r²SCAN+rVV10 run on OH-terminated amorphous SiO₂ (4.1 OH nm⁻²), reaction O-H* + O-InCl2* → (O)2InCl* + HCl (later ligand exchange; following O-H* + InCl3 → O-InCl2* + HCl; the grafted In is bonded to one O and one OH of the surface), 1.45 nm² cell (remark: may be largely strain; one patch of a glass that a learned potential made) finished: product bond length r(In–O) for the newly formed bond = 2.07 angstrom